DFT results

ordered Hg<sub>0.2</sub>Zn<sub>0.8</sub>Te<sub>0.6</sub>Se<sub>0.4</sub> (No. 1)
functional: HSE06 with spin-orbit coupling
difference between the direct and fundamental band gaps (HSE06+SOC): 0.00 eV
HSE06 band gap reduction due to spin-orbit coupling: 0.21 eV

PbSiC2 (P3m1)
functional: HSE06 with spin-orbit coupling
difference between the direct and fundamental band gaps (HSE06+SOC): 0.02 eV
HSE06 band gap reduction due to spin-orbit coupling: 0.04 eV

Ca<sub>3</sub>BiBO<sub>3</sub> (No. 194)
functional: HSE06 with spin-orbit coupling
difference between the direct and fundamental band gaps (HSE06+SOC): 0.00 eV
HSE06 band gap reduction due to spin-orbit coupling: 0.49 eV

Cu2ZnSiSe4 (P-42m)
functional: HSE06 with spin-orbit coupling
difference between the direct and fundamental band gaps (HSE06+SOC): 0.29 eV
HSE06 band gap reduction due to spin-orbit coupling: 0.08 eV

La<sub>3</sub>Bi<sub>5</sub>O<sub>12</sub> (No. 217)
functional: HSE06 with spin-orbit coupling
difference between the direct and fundamental band gaps (HSE06+SOC): 0.00 eV
HSE06 band gap reduction due to spin-orbit coupling: 0.09 eV

Mg<sub>2</sub>BiI (No. 122)
functional: HSE06 with spin-orbit coupling
difference between the direct and fundamental band gaps (HSE06+SOC): 0.05 eV
HSE06 band gap reduction due to spin-orbit coupling: 0.37 eV

Pb<sub>3</sub>Bi<sub>2</sub>S<sub>6</sub> (No. 166)
functional: HSE06 with spin-orbit coupling
difference between the direct and fundamental band gaps (HSE06+SOC): 0.00 eV
HSE06 band gap reduction due to spin-orbit coupling: 0.54 eV

ordered In<sub>0.5</sub>Ga<sub>0.5</sub>As (No. 115)
functional: HSE06 with spin-orbit coupling
difference between the direct and fundamental band gaps (HSE06+SOC): 0.00 eV
HSE06 band gap reduction due to spin-orbit coupling: 0.12 eV

BiBO<sub>3</sub> (No. 173)
functional: HSE06 with spin-orbit coupling
difference between the direct and fundamental band gaps (HSE06+SOC): 0.43 eV
HSE06 band gap reduction due to spin-orbit coupling: 0.59 eV

LiAgCdGeS<sub>4</sub> (No. 82)
functional: HSE06 with spin-orbit coupling
difference between the direct and fundamental band gaps (HSE06+SOC): 0.06 eV
HSE06 band gap reduction due to spin-orbit coupling: 0.01 eV

rock-salt PbSe
functional: HSE06 with spin-orbit coupling
difference between the direct and fundamental band gaps (HSE06+SOC): 0.00 eV
HSE06 band gap reduction due to spin-orbit coupling: 0.57 eV

ordered LiTa<sub>0.5</sub>Nb<sub>0.5</sub>O<sub>2</sub> (No. 51)
functional: HSE06 with spin-orbit coupling
difference between the direct and fundamental band gaps (HSE06+SOC): 0.00 eV
HSE06 band gap reduction due to spin-orbit coupling: 0.12 eV

ZnBe<sub>3</sub>Te<sub>4</sub> (No. 31)
functional: HSE06 with spin-orbit coupling
difference between the direct and fundamental band gaps (HSE06+SOC): 0.19 eV
HSE06 band gap reduction due to spin-orbit coupling: 0.31 eV

GaB<sub>4</sub>As<sub>5</sub> (No. 82)
functional: HSE06 with spin-orbit coupling
difference between the direct and fundamental band gaps (HSE06+SOC): 0.93 eV
HSE06 band gap reduction due to spin-orbit coupling: 0.09 eV

SiSe (No. 14)
functional: HSE06 with spin-orbit coupling
difference between the direct and fundamental band gaps (HSE06+SOC): 0.00 eV
HSE06 band gap reduction due to spin-orbit coupling: 0.01 eV

LuCuS<sub>2</sub> (No. 156)
functional: HSE06 with spin-orbit coupling
difference between the direct and fundamental band gaps (HSE06+SOC): 0.68 eV
HSE06 band gap reduction due to spin-orbit coupling: 0.02 eV